At the r²SCAN level, LuTiVB6 (P6/mmm) shows a K_0 of 240 GPa.
At the r²SCAN+U level, Na6NiCl8 (Fm-3m) shows a mass density of 2.33 g/cm^3 and an E_hull (compound itself excluded from the hull) of 6 meV atom⁻¹.
According to a test of r²SCAN+U's magnetic order (no splitting calculated), Y2MnFeO6 (P21/m) has a HSE06 mean altermagnetic band splitting of 0.000 eV.
According to GGA-PBE, NaYTe2 (R-3m) has a mass density of 4.74 g/cm^3 and a cohesive energy per atom of 3.87 eV/atom.
At the r²SCAN+U level, NaTiVO4 (P21) shows a total magnetic moment per atom of 0.0 μ_B/atom.
At the a study of an altermagnet's splitting in HSE06 (with r²SCAN+U's k-mesh correction) level, CrBO3 (Pnma) (remark: from a coarse k-mesh) shows a HSE06 mean altermagnetic band splitting of 0.021 eV.
According to r²SCAN+rVV10, Tl3PS4 (Cmc21) has a calculated energy gap of 2.0 eV. Experimentally, Tl3PS4 (Pnma) has a band gap of 2.0 eV (from S K emission and absorption edges, error 0.2 eV, X-ray emission and absorption).
At the r²SCAN+rVV10 level, Cs2TiBr6 (Fm-3m) shows an atomic volume of 33 Å^3/atom.
At the r²SCAN level, Pa3P4 (I-43d) shows an E_form of -1.4 eV/atom.
According to r²SCAN, RbSc2SbS5 (Fmmm) has a mass density of 3.41 g/cm^3, an E_hull (compound itself excluded from the hull) of 51 meV atom⁻¹ and a cohesive energy per atom of 4.47 eV/atom.
According to r²SCAN, NaSbSe2 (C2/c) has a calculated energy gap of 0.8 eV. In the lab, NaSbSe2 (Fm-3m) shows a band gap of 1.3 eV (298 K, approximate).
According to r²SCAN+rVV10, SrSn2As2 (R-3m) has a mass density of 5.73 g/cm^3, an E_hull (compound itself excluded from the hull) of -36 meV atom⁻¹, a cohesive energy per atom of 3.65 eV/atom and a total DOS at the Fermi energy of 0.016 per eV per atom.
At the r²SCAN level, GdLu5Al2C2 (P4/mmm) shows an atomic volume of 22 Å^3/atom.
At the r²SCAN+rVV10 level, AgGd3O6 (P-1) shows a largest atom-resolved magnetic moment of 6.85 Bohr magnetons, a magnetisation μ_0M of 0.00 T and an energy gain of the FM state over the most stable alternative spin configuration of -4 meV per magnetic atom.
According to r²SCAN, Li2BaZn2O4 (P4/m) has an atomic volume of 12 Å^3/atom.
At the HSE level, NaReO4 (I41/a) shows a calculated energy gap of 5.1 eV.
According to r²SCAN+U, CsCoCrF6 (Imma) has a mass density of 4.25 g/cm^3 and an E_hull (compound itself excluded from the hull) of -24 meV atom⁻¹.
According to HSE, γ-CsPbI3 (Pnma) has a calculated minimum direct band gap of 3.28 eV.
At the r²SCAN level, LaOsSi3 (I4mm) shows an atomic volume of 18 Å^3/atom.
At the r²SCAN level, ScMgGe (Pnma) shows a shear elastic modulus of 53 GPa and a Young's modulus of elasticity of 129 GPa.
At the r²SCAN level, ScNi3Be (Pm-3m) shows a mass density of 6.25 g/cm^3, a cohesive energy per atom of 4.54 eV/atom and a total DOS at the Fermi energy of 0.97 per eV per atom.
According to r²SCAN+U+rVV10, CsMoBr3 (I4/mcm) (remark: the magnetic order is undecided) has a largest atom-resolved magnetic moment of 3.02 Bohr magnetons, a magnetisation μ_0M of 0.28 T and an energy gain of the FM state over the most stable alternative spin configuration of 0.0 meV per magnetic atom.
According to HSE, BaCaIrH5 (C2/m) has a calculated minimum direct band gap of 1.00 eV.
At the GGA-PBE level, LaBiS3 (Pnma) shows an atomic volume of 26 Å^3/atom.
At the HSEsol level, NaAgCl4 (P21/c) shows a calculated minimum direct band gap of 2.15 eV, a mass density of 2.94 g/cm^3 and an E_hull (compound itself excluded from the hull) of 35 meV atom⁻¹.
At the r²SCAN+rVV10 level, BiSeI (Pnma) shows a mass density of 6.95 g/cm^3, an E_hull (compound itself excluded from the hull) of -20 meV atom⁻¹ and a cohesive energy per atom of 2.73 eV/atom. Experiment gives it a density of 7.16 g/cm³ (298 K, X-ray).
At the GGA-PBE level, Ba2Sb3 (Fmmm) shows an atomic volume of 37 Å^3/atom.
According to r²SCAN+U, CoCr2O7 (Cmcm) (remark: the magnetic order is undecided) has a largest atom-resolved magnetic moment of 2.58 Bohr magnetons, a magnetisation μ_0M of 0.00 T and an energy gain of the FM state over the most stable alternative spin configuration of 0.0 meV per magnetic atom.
At the r²SCAN level, ScMgNi2Al4 (Amm2) shows a shear elastic modulus of 66 GPa and a Young's modulus of elasticity of 164 GPa.
At the optB86b-vdW level, PdSi2S5 (Amm2) shows an E_form of -0.6 eV/atom.
At the r²SCAN level, Pb(OH)3 (P1) shows an E_form of -1.1 eV/atom.
According to r²SCAN+rVV10, Sr4BiBr5 (Immm) has a total magnetic moment per atom of 0.0 μ_B/atom.